{"formula": "β-phase Si₃N₄ (0001) surface with areal densities of 6.0 NH₂/nm² and 6.0 NH/nm²", "case": "band of the bend of NH bonded to two Si (one mode per cell) at the reacting site after the step N-MoF5* + NH3 → N-MoF4(NH2)* + HF (earlier: MoF6 binds at N-H and loses F as HF; one surface proton had also moved), cell area 1.5 nm²", "xc": "PBEsol", "remark": "such values missed their lab check in r2SCAN+rVV10; the product may have lower forms", "ν̃_harm [1/cm]": 1128}
{"formula": "(101) surface of α-cristobalite SiO₂ with 4.9 Q³ silanols/nm²", "case": "gain peak (mostly the antisymmetric C-H stretch of CH3 bonded to C) in the infrared difference spectrum (after less before, reacting groups only, field normal to the surface, 20 cm-1 line width) of the step O-H* + Ru(EtCp)(dmpd) → O-Ru(EtCp)* + Hdmpd (dmpd = 2,4-dimethylpentadienyl), cell area 1.6 nm²", "xc": "r²SCAN+rVV10", "remark": "such values missed their lab check in r2SCAN+rVV10; the product may have lower forms", "ν̃_harm [1/cm]": 3104}
{"formula": "clean Si(001)-2×1", "case": "band of the antisymmetric deformation of SiH3 bonded to Si (2 modes per cell) at the reacting site after the step Si2H6(g) → Si2H5* + H* (at neighbouring atoms of two dimers in one row (bare Si and bare Ge)), 2.4 nm² cell", "xc": "r²SCAN+rVV10", "remark": "the product may have lower forms", "harmonic band position averaged over modes with intensities as weights [1/cm]": 932, "harmonic vibrational frequency upon H-to-D isotopic substitution [1/cm]": 671}
{"formula": "clean AlAs(110)", "case": "band of the rock of CH3 bonded to C (mixed with the C-C stretch of CH3 bonded to C; the 3rd highest in wavenumber of 3 such; 3 modes per cell) at the reacting site after the step AsH2C(CH3)3(g) → AsHC(CH3)3* + H* (at two bonded surface atoms (bare Al and bare As)), 1.4 nm² cell", "xc": "PBEsol", "remark": "the product may have lower forms", "harmonic band position averaged over modes with intensities as weights [1/cm]": 916}